Relaxed structures from a DFT study of S on Ag's site at the 1/2⟨110⟩ edge dislocation in Ag (Fm-3m)

They can include metastable forms and reference structures, such as a clean host or a free molecule. Learned potentials proposed many of the starting structures, and made any amorphous part.

The defect in the dipole's cell (Ag743S), relaxed in PBEsol with the first 502 atoms held:
744
Lattice="44.7243 0 0 0.0742 28.0606 2.4825 0 0 9.93" pbc="T T T"
Ag 17.828 1.309 0.727
Ag 14.84 1.382 0.706
Ag 21.371 8.113 0.733
Ag 26.768 0.944 0.816
Ag 29.738 0.881 0.825
Ag 32.713 0.858 0.827
Ag 35.686 0.871 0.828
Ag 38.652 0.923 0.821
Ag 41.619 1.02 0.801
Ag 23.794 1.052 0.793
Ag 20.813 1.187 0.76
Ag 2.205 8.219 0.763
Ag 18.615 8.267 0.823
Ag 4.942 8.344 0.886
Ag 15.89 8.344 0.969
Ag 7.666 8.354 1.034
Ag 10.408 8.318 1.119
Ag 13.159 8.323 1.093
Ag 7.291 3.689 1.427
Ag 10.323 3.689 1.405
Ag 13.361 3.683 1.412
Ag 16.388 3.652 1.448
Ag 22.384 3.413 1.539
Ag 1.283 3.509 1.516
Ag 19.396 3.549 1.497
Ag 4.277 3.631 1.471
Ag 28.517 10.221 1.529
Ag 31.339 10.193 1.513
Ag 34.165 10.188 1.512
Ag 36.99 10.206 1.524
Ag 39.812 10.262 1.542
Ag 28.304 3.215 1.581
Ag 31.247 3.175 1.585
Ag 34.188 3.17 1.587
Ag 37.128 3.201 1.586
Ag 25.353 3.294 1.567
Ag 40.073 3.27 1.574
Ag 43.03 3.377 1.551
Ag 25.702 10.288 1.553
Ag 22.903 10.407 1.585
Ag 42.62 10.367 1.566
Ag 20.121 10.562 1.635
Ag 25.831 17.373 1.585
Ag 17.342 10.686 1.708
Ag 23.053 17.515 1.652
Ag 20.268 17.665 1.696
Ag 17.464 17.769 1.726
Ag 14.562 10.723 1.789
Ag 8.808 5.973 2.09
Ag 11.844 5.965 2.076
Ag 14.892 5.957 2.115
Ag 32.773 19.72 2.148
Ag 17.975 5.896 2.209
Ag 5.738 5.956 2.161
Ag 30.025 19.703 2.204
Ag 35.52 19.691 2.205
Ag 41.464 5.625 2.344
Ag 23.972 5.651 2.331
Ag 44.409 5.737 2.311
Ag 21.005 5.773 2.288
Ag 2.676 5.865 2.253
Ag 32.761 12.556 2.338
Ag 27.299 19.698 2.344
Ag 38.246 19.675 2.345
Ag 29.819 5.511 2.363
Ag 32.726 5.492 2.366
Ag 35.631 5.503 2.367
Ag 38.542 5.545 2.361
Ag 26.904 5.562 2.354
Ag 27.154 12.611 2.386
Ag 29.958 12.569 2.353
Ag 35.565 12.558 2.35
Ag 38.371 12.588 2.378
Ag 24.356 12.707 2.422
Ag 41.173 12.672 2.41
Ag 21.567 12.853 2.458
Ag 18.78 12.996 2.5
Ag 24.57 19.807 2.48
Ag 40.269 26.726 2.541
Ag 25.29 26.754 2.535
Ag 22.306 26.885 2.501
Ag 19.326 27.015 2.471
Ag 16.354 27.112 2.452
Ag 15.985 13.076 2.55
Ag 21.801 19.961 2.551
Ag 18.983 20.08 2.573
Ag 31.277 26.631 2.572
Ag 34.289 26.625 2.573
Ag 37.287 26.649 2.564
Ag 28.276 26.666 2.561
Ag 19.32 1.252 3.226
Ag 13.339 1.399 3.183
Ag 16.335 1.353 3.197
Ag 31.307 7.837 3.17
Ag 34.17 7.833 3.171
Ag 25.595 7.933 3.179
Ag 28.447 7.867 3.174
Ag 37.033 7.854 3.174
Ag 39.893 7.911 3.177
Ag 22.768 8.042 3.195
Ag 42.737 8.008 3.181
Ag 0.821 8.142 3.21
Ag 28.582 14.949 3.192
Ag 31.373 14.935 3.154
Ag 34.161 14.929 3.153
Ag 36.953 14.933 3.188
Ag 25.787 15.014 3.243
Ag 39.749 14.986 3.238
Ag 28.253 0.907 3.305
Ag 31.225 0.865 3.309
Ag 34.2 0.86 3.31
Ag 37.169 0.891 3.308
Ag 25.282 0.993 3.289
Ag 40.134 0.966 3.295
Ag 22.304 1.118 3.26
Ag 43.105 1.082 3.269
Ag 19.987 8.192 3.252
Ag 3.578 8.291 3.299
Ag 22.998 15.146 3.287
Ag 20.211 15.298 3.324
Ag 17.251 8.322 3.375
Ag 6.304 8.363 3.445
Ag 17.415 15.407 3.36
Ag 20.63 22.358 3.43
Ag 17.692 22.455 3.404
Ag 14.527 8.338 3.522
Ag 23.609 22.231 3.481
Ag 9.034 8.334 3.572
Ag 11.785 8.315 3.603
Ag 26.657 22.117 3.568
Ag 38.895 22.092 3.571
Ag 29.737 22.073 3.653
Ag 32.779 22.068 3.678
Ag 35.819 22.06 3.653
Ag 5.781 3.67 3.93
Ag 8.806 3.692 3.894
Ag 11.843 3.686 3.887
Ag 14.876 3.675 3.91
Ag 32.771 17.316 3.92
Ag 35.542 17.3 3.949
Ag 23.871 3.349 4.037
Ag 41.549 3.32 4.047
Ag 44.516 3.442 4.017
Ag 20.892 3.481 4.002
Ag 2.778 3.575 3.977
Ag 17.894 3.609 3.955
Ag 27.108 10.249 4.022
Ag 29.928 10.204 4.002
Ag 32.752 10.188 3.993
Ag 35.578 10.193 3.999
Ag 38.402 10.228 4.015
Ag 24.3 10.341 4.05
Ag 41.218 10.309 4.035
Ag 27.222 17.332 4.026
Ag 30.001 17.311 3.951
Ag 38.321 17.31 4.025
Ag 26.83 3.249 4.058
Ag 29.776 3.19 4.066
Ag 32.718 3.168 4.068
Ag 35.658 3.181 4.069
Ag 38.599 3.23 4.064
Ag 44.016 10.436 4.065
Ag 21.511 10.482 4.09
Ag 24.442 17.438 4.104
Ag 18.733 10.634 4.151
Ag 15.952 10.715 4.233
Ag 21.663 17.594 4.159
Ag 18.868 17.723 4.195
Ag 22.225 24.591 4.223
Ag 19.252 24.716 4.192
Ag 13.175 10.72 4.3
Ag 31.262 24.349 4.346
Ag 34.299 24.343 4.347
Ag 28.23 24.369 4.316
Ag 37.328 24.352 4.319
Ag 25.218 24.456 4.268
Ag 16.433 5.937 4.64
Ag 7.278 5.972 4.6
Ag 10.327 5.968 4.559
Ag 13.363 5.963 4.571
Ag 31.397 19.716 4.645
Ag 34.149 19.71 4.645
Ag 19.499 5.839 4.736
Ag 4.199 5.92 4.693
Ag 28.363 5.532 4.842
Ag 31.273 5.498 4.847
Ag 34.178 5.494 4.849
Ag 37.086 5.52 4.848
Ag 25.441 5.602 4.827
Ag 40.001 5.581 4.837
Ag 22.495 5.708 4.795
Ag 42.932 5.678 4.812
Ag 1.173 5.801 4.769
Ag 31.359 12.56 4.825
Ag 34.163 12.555 4.823
Ag 36.968 12.568 4.845
Ag 28.661 19.69 4.751
Ag 36.885 19.673 4.752
Ag 28.556 12.584 4.85
Ag 39.773 12.623 4.877
Ag 25.754 12.651 4.886
Ag 22.96 12.776 4.922
Ag 25.937 19.738 4.901
Ag 17.839 27.069 4.942
Ag 20.174 12.93 4.96
Ag 17.383 13.045 5.007
Ag 23.192 19.886 5.006
Ag 20.397 20.026 5.048
Ag 26.782 26.703 5.033
Ag 38.779 26.68 5.037
Ag 23.798 26.817 5.001
Ag 20.815 26.952 4.968
Ag 17.561 20.123 5.059
Ag 29.774 26.643 5.051
Ag 32.783 26.625 5.056
Ag 35.791 26.632 5.053
Ag 32.767 14.932 5.63
Ag 35.556 14.927 5.65
Ag 20.813 1.187 5.725
Ag 17.828 1.309 5.692
Ag 14.84 1.382 5.671
Ag 29.877 7.848 5.654
Ag 32.739 7.832 5.652
Ag 35.602 7.84 5.655
Ag 27.019 7.895 5.659
Ag 38.464 7.878 5.658
Ag 24.177 7.982 5.667
Ag 41.318 7.954 5.66
Ag 21.371 8.113 5.698
Ag 44.147 8.07 5.673
Ag 2.206 8.219 5.728
Ag 29.979 14.938 5.652
Ag 38.352 14.95 5.695
Ag 27.184 14.973 5.7
Ag 24.391 15.073 5.749
Ag 26.768 0.944 5.781
Ag 29.738 0.881 5.79
Ag 32.713 0.858 5.792
Ag 35.686 0.87 5.793
Ag 38.651 0.923 5.786
Ag 41.619 1.02 5.766
Ag 23.794 1.052 5.758
Ag 18.615 8.267 5.788
Ag 21.605 15.224 5.789
Ag 18.814 15.36 5.824
Ag 4.942 8.344 5.851
Ag 15.89 8.344 5.934
Ag 22.113 22.297 5.934
Ag 19.157 22.411 5.897
Ag 7.666 8.354 5.999
Ag 25.123 22.168 6.002
Ag 10.408 8.318 6.084
Ag 13.159 8.323 6.058
Ag 28.201 22.086 6.099
Ag 37.353 22.067 6.1
Ag 31.261 22.07 6.155
Ag 34.295 22.064 6.155
Ag 4.277 3.631 6.436
Ag 7.291 3.689 6.392
Ag 10.324 3.689 6.37
Ag 13.361 3.683 6.378
Ag 16.388 3.652 6.413
Ag 31.386 17.315 6.411
Ag 34.156 17.31 6.41
Ag 28.304 3.215 6.546
Ag 25.353 3.294 6.532
Ag 40.073 3.27 6.54
Ag 22.384 3.413 6.504
Ag 43.03 3.377 6.516
Ag 1.283 3.509 6.481
Ag 19.396 3.549 6.462
Ag 28.517 10.221 6.494
Ag 31.34 10.193 6.478
Ag 34.165 10.188 6.477
Ag 36.99 10.206 6.489
Ag 25.702 10.289 6.518
Ag 39.812 10.262 6.507
Ag 42.62 10.367 6.531
Ag 28.612 17.314 6.467
Ag 36.931 17.296 6.466
Ag 25.831 17.373 6.55
Ag 31.247 3.175 6.55
Ag 34.188 3.17 6.552
Ag 37.128 3.201 6.55
Ag 22.903 10.407 6.55
Ag 20.121 10.562 6.6
Ag 23.053 17.515 6.617
Ag 17.343 10.687 6.673
Ag 20.268 17.665 6.661
Ag 17.464 17.769 6.691
Ag 23.719 24.522 6.727
Ag 20.736 24.657 6.689
Ag 17.773 24.765 6.664
Ag 14.563 10.723 6.754
Ag 32.781 24.347 6.833
Ag 35.816 24.342 6.819
Ag 26.722 24.403 6.775
Ag 29.744 24.354 6.817
Ag 38.835 24.379 6.779
Ag 11.843 5.965 7.041
Ag 5.738 5.956 7.126
Ag 8.807 5.973 7.055
Ag 14.893 5.957 7.08
Ag 32.773 19.72 7.113
Ag 2.676 5.865 7.218
Ag 17.974 5.896 7.174
Ag 30.026 19.703 7.169
Ag 35.52 19.691 7.17
Ag 29.819 5.511 7.328
Ag 32.726 5.492 7.331
Ag 35.631 5.503 7.332
Ag 38.542 5.546 7.326
Ag 26.904 5.562 7.319
Ag 41.464 5.625 7.309
Ag 23.972 5.651 7.296
Ag 44.409 5.737 7.276
Ag 21.005 5.773 7.252
Ag 29.958 12.569 7.318
Ag 32.761 12.556 7.303
Ag 35.565 12.558 7.314
Ag 38.371 12.589 7.343
Ag 27.299 19.698 7.309
Ag 38.246 19.675 7.31
Ag 27.154 12.611 7.351
Ag 24.356 12.707 7.386
Ag 41.173 12.673 7.375
Ag 21.567 12.853 7.423
Ag 24.57 19.807 7.445
Ag 19.326 27.015 7.436
Ag 16.354 27.112 7.416
Ag 18.78 12.996 7.465
Ag 15.985 13.076 7.515
Ag 21.801 19.961 7.516
Ag 18.983 20.08 7.538
Ag 31.277 26.631 7.537
Ag 34.289 26.625 7.538
Ag 37.287 26.649 7.529
Ag 28.276 26.666 7.526
Ag 40.269 26.726 7.506
Ag 25.29 26.754 7.5
Ag 22.306 26.885 7.466
Ag 13.339 1.398 8.148
Ag 31.307 7.837 8.135
Ag 34.17 7.833 8.136
Ag 25.595 7.933 8.144
Ag 28.447 7.867 8.139
Ag 37.033 7.854 8.139
Ag 39.893 7.911 8.141
Ag 42.737 8.008 8.146
Ag 31.374 14.934 8.119
Ag 34.161 14.929 8.118
Ag 22.304 1.118 8.225
Ag 43.105 1.082 8.234
Ag 19.32 1.252 8.191
Ag 16.335 1.353 8.162
Ag 22.768 8.043 8.16
Ag 0.821 8.142 8.175
Ag 19.987 8.192 8.217
Ag 28.582 14.949 8.157
Ag 36.954 14.932 8.153
Ag 25.787 15.014 8.208
Ag 39.749 14.986 8.203
Ag 28.253 0.907 8.27
Ag 31.225 0.865 8.274
Ag 34.2 0.86 8.275
Ag 37.169 0.891 8.273
Ag 25.282 0.993 8.254
Ag 40.134 0.966 8.26
Ag 3.578 8.291 8.264
Ag 17.251 8.322 8.34
Ag 22.998 15.146 8.252
Ag 20.211 15.298 8.289
Ag 17.414 15.407 8.325
Ag 6.304 8.363 8.41
Ag 23.609 22.231 8.445
Ag 20.63 22.358 8.395
Ag 17.692 22.455 8.369
Ag 9.034 8.333 8.537
Ag 14.527 8.338 8.487
Ag 26.657 22.117 8.533
Ag 38.895 22.092 8.536
Ag 11.785 8.315 8.568
Ag 29.736 22.073 8.618
Ag 32.778 22.068 8.644
Ag 35.819 22.06 8.618
Ag 2.778 3.575 8.942
Ag 17.894 3.609 8.92
Ag 5.782 3.67 8.895
Ag 8.805 3.692 8.86
Ag 11.843 3.686 8.852
Ag 14.877 3.675 8.874
Ag 30 17.311 8.915
Ag 32.771 17.316 8.884
Ag 35.542 17.3 8.913
Ag 26.83 3.249 9.023
Ag 29.776 3.19 9.031
Ag 32.718 3.168 9.033
Ag 35.658 3.181 9.034
Ag 38.599 3.23 9.029
Ag 23.871 3.349 9.002
Ag 41.55 3.319 9.012
Ag 44.516 3.442 8.982
Ag 20.893 3.481 8.967
Ag 27.108 10.249 8.987
Ag 29.928 10.204 8.967
Ag 32.752 10.188 8.958
Ag 35.578 10.193 8.964
Ag 38.402 10.228 8.98
Ag 24.3 10.341 9.015
Ag 41.218 10.309 9
Ag 44.016 10.436 9.03
Ag 27.222 17.332 8.99
Ag 38.321 17.309 8.989
Ag 21.51 10.483 9.055
Ag 18.732 10.634 9.116
Ag 24.442 17.438 9.068
Ag 21.663 17.594 9.123
Ag 15.952 10.715 9.198
Ag 18.868 17.723 9.159
Ag 25.218 24.456 9.233
Ag 22.225 24.591 9.188
Ag 19.252 24.716 9.157
Ag 13.175 10.721 9.265
Ag 31.262 24.349 9.311
Ag 34.3 24.343 9.312
Ag 28.231 24.369 9.281
Ag 37.328 24.352 9.284
Ag 10.328 5.968 9.524
Ag 13.363 5.963 9.535
Ag 16.434 5.937 9.606
Ag 7.278 5.973 9.566
Ag 31.397 19.716 9.609
Ag 34.149 19.71 9.609
Ag 1.173 5.801 9.734
Ag 19.5 5.839 9.701
Ag 4.199 5.92 9.658
Ag 28.661 19.69 9.715
Ag 36.885 19.673 9.716
Ag 28.363 5.532 9.807
Ag 31.273 5.498 9.812
Ag 34.178 5.494 9.814
Ag 37.086 5.52 9.813
Ag 25.441 5.602 9.792
Ag 40.001 5.581 9.802
Ag 22.495 5.708 9.76
Ag 42.932 5.678 9.777
Ag 28.556 12.584 9.816
Ag 31.36 12.56 9.79
Ag 34.163 12.555 9.788
Ag 36.968 12.568 9.81
Ag 39.773 12.623 9.842
Ag 25.754 12.651 9.851
Ag 22.961 12.776 9.887
Ag 20.174 12.93 9.925
Ag 25.937 19.739 9.865
Ag 20.815 26.952 9.932
Ag 17.839 27.069 9.906
Ag 17.383 13.045 9.972
Ag 23.192 19.886 9.97
Ag 20.397 20.026 10.012
Ag 17.561 20.123 10.023
Ag 29.774 26.643 10.015
Ag 32.783 26.625 10.02
Ag 35.791 26.632 10.017
Ag 26.782 26.703 9.997
Ag 38.779 26.68 10.001
Ag 23.798 26.817 9.965
Ag 29.877 7.848 10.619
Ag 32.739 7.832 10.617
Ag 35.602 7.84 10.62
Ag 27.019 7.895 10.624
Ag 38.464 7.878 10.623
Ag 24.177 7.982 10.632
Ag 41.318 7.954 10.625
Ag 44.147 8.07 10.638
Ag 29.979 14.938 10.616
Ag 32.767 14.932 10.595
Ag 35.557 14.928 10.613
Ag 38.352 14.95 10.66
Ag 27.184 14.973 10.664
Ag 24.391 15.073 10.713
Ag 21.605 15.224 10.753
Ag 18.814 15.36 10.788
Ag 22.113 22.297 10.898
Ag 19.158 22.411 10.861
Ag 25.123 22.168 10.966
Ag 28.2 22.085 11.064
Ag 31.261 22.07 11.119
Ag 34.295 22.064 11.119
Ag 37.354 22.067 11.065
Ag 28.612 17.314 11.432
Ag 31.387 17.315 11.375
Ag 34.156 17.31 11.374
Ag 36.93 17.296 11.43
Ag 17.773 24.765 11.628
Ag 26.722 24.403 11.739
Ag 38.835 24.379 11.743
Ag 23.719 24.522 11.691
Ag 20.736 24.657 11.653
Ag 32.781 24.346 11.797
Ag 35.816 24.342 11.783
Ag 29.744 24.354 11.781
Ag 2.852 1.278 0.739
Ag 5.831 1.37 0.714
Ag 8.822 1.407 0.699
Ag 11.833 1.406 0.697
Ag 44.595 1.147 0.771
Ag 0.684 10.513 1.604
Ag 39.712 17.345 1.583
Ag 42.487 17.478 1.65
Ag 3.463 10.658 1.667
Ag 6.243 10.732 1.749
Ag 0.546 17.627 1.696
Ag 3.344 17.737 1.727
Ag 6.172 17.812 1.742
Ag 14.649 17.823 1.747
Ag 9.019 10.729 1.817
Ag 11.79 10.718 1.831
Ag 9.006 17.834 1.761
Ag 11.826 17.842 1.761
Ag 43.964 12.809 2.443
Ag 7.435 27.153 2.445
Ag 10.404 27.172 2.443
Ag 13.383 27.162 2.444
Ag 2.026 12.957 2.482
Ag 4.819 13.067 2.526
Ag 40.978 19.774 2.48
Ag 43.249 26.848 2.508
Ag 1.505 26.979 2.478
Ag 4.474 27.089 2.455
Ag 7.614 13.105 2.575
Ag 10.405 13.102 2.606
Ag 13.193 13.098 2.594
Ag 43.748 19.925 2.553
Ag 1.845 20.049 2.576
Ag 4.689 20.137 2.583
Ag 7.552 20.183 2.59
Ag 10.41 20.2 2.586
Ag 13.275 20.192 2.583
Ag 16.135 20.155 2.578
Ag 1.36 1.215 3.239
Ag 4.342 1.33 3.207
Ag 7.324 1.394 3.187
Ag 10.328 1.41 3.181
Ag 42.539 15.107 3.281
Ag 0.6 15.258 3.317
Ag 3.393 15.379 3.352
Ag 6.198 15.456 3.38
Ag 9.007 15.472 3.411
Ag 11.81 15.475 3.414
Ag 14.613 15.459 3.395
Ag 0.194 22.324 3.433
Ag 3.137 22.429 3.406
Ag 6.053 22.511 3.405
Ag 8.958 22.535 3.387
Ag 11.869 22.54 3.387
Ag 14.775 22.514 3.392
Ag 41.941 22.196 3.485
Ag 2.073 10.589 4.115
Ag 41.101 17.404 4.102
Ag 4.852 10.708 4.189
Ag 43.879 17.556 4.157
Ag 1.946 17.692 4.197
Ag 4.759 17.786 4.209
Ag 7.584 17.832 4.226
Ag 10.412 17.844 4.247
Ag 13.236 17.837 4.238
Ag 16.057 17.801 4.22
Ag 43.327 24.555 4.23
Ag 1.575 24.684 4.197
Ag 4.528 24.787 4.179
Ag 7.475 24.848 4.171
Ag 16.299 24.804 4.175
Ag 10.413 24.866 4.167
Ag 13.355 24.854 4.169
Ag 7.632 10.738 4.27
Ag 10.405 10.72 4.314
Ag 40.337 24.427 4.273
Ag 42.57 12.736 4.909
Ag 0.633 12.885 4.944
Ag 39.609 19.71 4.901
Ag 2.988 27.043 4.947
Ag 5.955 27.125 4.933
Ag 14.87 27.142 4.929
Ag 8.922 27.173 4.925
Ag 11.896 27.174 4.926
Ag 3.42 13.016 4.986
Ag 6.216 13.093 5.033
Ag 42.354 19.85 5.008
Ag 0.425 19.992 5.05
Ag 41.759 26.784 5.007
Ag 44.738 26.916 4.975
Ag 9.01 13.102 5.078
Ag 11.799 13.101 5.088
Ag 14.588 13.092 5.058
Ag 3.263 20.101 5.059
Ag 6.118 20.169 5.063
Ag 8.98 20.199 5.066
Ag 11.844 20.201 5.067
Ag 14.707 20.178 5.064
Ag 44.595 1.148 5.737
Ag 2.852 1.279 5.705
Ag 5.831 1.372 5.677
Ag 8.823 1.408 5.665
Ag 11.834 1.407 5.664
Ag 41.145 15.039 5.743
Ag 43.932 15.182 5.782
Ag 1.997 15.328 5.817
Ag 4.794 15.424 5.844
Ag 16.014 15.439 5.86
Ag 7.602 15.468 5.876
Ag 10.406 15.479 5.898
Ag 13.211 15.47 5.89
Ag 43.435 22.261 5.939
Ag 1.663 22.383 5.896
Ag 4.592 22.472 5.887
Ag 7.511 22.525 5.878
Ag 10.419 22.545 5.865
Ag 13.322 22.531 5.873
Ag 16.233 22.489 5.878
Ag 40.427 22.137 6.005
Ag 39.712 17.345 6.548
Ag 0.685 10.512 6.57
Ag 3.463 10.659 6.633
Ag 42.49 17.478 6.615
Ag 8.946 24.865 6.647
Ag 6.243 10.733 6.714
Ag 0.549 17.63 6.661
Ag 3.356 17.748 6.688
Ag 6.17 17.808 6.698
Ag 8.992 17.845 6.723
Ag 11.823 17.844 6.726
Ag 14.646 17.824 6.712
Ag 41.834 24.488 6.732
Ag 0.089 24.623 6.695
Ag 3.05 24.743 6.666
Ag 6.002 24.818 6.656
Ag 14.826 24.834 6.654
Ag 11.886 24.866 6.651
Ag 9.02 10.729 6.783
Ag 11.79 10.718 6.798
Ag 43.965 12.809 7.409
Ag 2.027 12.961 7.446
Ag 40.977 19.774 7.446
Ag 1.502 26.982 7.444
Ag 4.472 27.089 7.422
Ag 7.436 27.154 7.411
Ag 10.408 27.178 7.409
Ag 13.385 27.163 7.41
Ag 4.819 13.068 7.492
Ag 7.613 13.106 7.542
Ag 43.747 19.925 7.518
Ag 1.843 20.053 7.538
Ag 4.687 20.14 7.537
Ag 7.549 20.188 7.543
Ag 10.408 20.204 7.548
Ag 13.273 20.193 7.548
Ag 16.134 20.155 7.544
Ag 43.249 26.849 7.474
Ag 10.403 13.106 7.57
Ag 13.192 13.099 7.56
Ag 10.326 1.409 8.146
Ag 1.361 1.215 8.204
Ag 4.341 1.332 8.173
Ag 7.324 1.395 8.152
Ag 42.539 15.106 8.246
Ag 0.602 15.261 8.282
Ag 3.396 15.386 8.314
Ag 6.198 15.459 8.347
Ag 8.973 22.545 8.347
Ag 9.004 15.478 8.373
Ag 11.808 15.478 8.379
Ag 14.612 15.459 8.359
Ag 0.189 22.326 8.399
Ag 3.12 22.438 8.366
Ag 6.05 22.508 8.352
Ag 11.871 22.543 8.352
Ag 14.778 22.514 8.358
Ag 41.936 22.197 8.451
Ag 2.074 10.591 9.079
Ag 41.102 17.404 9.066
Ag 43.882 17.557 9.123
Ag 4.528 24.782 9.141
Ag 7.472 24.841 9.133
Ag 16.298 24.805 9.14
Ag 10.417 24.87 9.133
Ag 13.355 24.854 9.136
Ag 4.853 10.708 9.153
Ag 7.633 10.737 9.235
Ag 1.952 17.697 9.158
Ag 4.761 17.785 9.18
Ag 7.586 17.829 9.198
Ag 10.407 17.847 9.208
Ag 13.234 17.837 9.203
Ag 16.056 17.802 9.184
Ag 40.337 24.427 9.238
Ag 43.325 24.556 9.196
Ag 1.569 24.688 9.163
Ag 10.405 10.722 9.279
Ag 42.57 12.736 9.874
Ag 0.633 12.885 9.908
Ag 39.612 19.711 9.866
Ag 44.737 26.917 9.942
Ag 2.989 27.04 9.913
Ag 5.954 27.129 9.894
Ag 14.869 27.142 9.894
Ag 8.919 27.169 9.891
Ag 11.897 27.175 9.894
Ag 3.423 13.022 9.951
Ag 6.217 13.093 10.001
Ag 9.009 13.107 10.043
Ag 14.588 13.092 10.023
Ag 42.36 19.851 9.973
Ag 0.432 19.993 10.016
Ag 3.261 20.1 10.025
S 6.117 20.206 10.037
Ag 8.985 20.196 10.03
Ag 11.84 20.2 10.031
Ag 14.703 20.178 10.028
Ag 41.759 26.784 9.973
Ag 11.8 13.101 10.051
Ag 41.146 15.039 10.708
Ag 43.932 15.183 10.746
Ag 1.994 15.324 10.781
Ag 4.796 15.431 10.813
Ag 16.014 15.44 10.825
Ag 7.602 15.474 10.844
Ag 4.585 22.479 10.849
Ag 7.507 22.521 10.835
Ag 10.411 22.54 10.835
Ag 13.319 22.531 10.837
Ag 16.232 22.489 10.845
Ag 10.41 15.474 10.862
Ag 13.211 15.47 10.853
Ag 43.438 22.262 10.903
Ag 1.67 22.38 10.866
Ag 40.429 22.137 10.972
Ag 3.054 24.738 11.634
Ag 6.002 24.816 11.618
Ag 14.826 24.834 11.619
Ag 8.939 24.854 11.614
Ag 11.882 24.862 11.616
Ag 41.834 24.488 11.698
Ag 0.092 24.621 11.66
